Simulation summary

[rev-vdW-DF2] CCCC adsorbed on Mo(321): minimum adsorbate–surface C–Mo distance = 2.11 Å, d_max(C-C) within the adsorbate = 1.47 Å
[vdW-DF2] tricarbonyl(1,3-cyclohexadiene)ruthenium adsorbed on bare β-Mo2N(001), coverage 0.69 per nm², intact (remark: the surface is metastable, as it has a lower form; at best metastable, as a reacted form is lower in r2SCAN+rVV10): shortest C-Mo bond length between adsorbate and surface = 2.14 Å
[rev-vdW-DF2] CH3C(CH2)(CH3)N adsorbate on a Mo/Si-terminated (110) slab of tetragonal MoSi2: minimum adsorbate–surface C–Mo distance = 2.28 Å, minimum adsorbate–surface N–Si distance = 1.83 Å, minimum adsorbate–surface N–Mo distance = 2.40 Å, d_max(C-C) within the adsorbate = 1.54 Å, intramolecular C–N bond length of the adsorbed species = 1.53 Å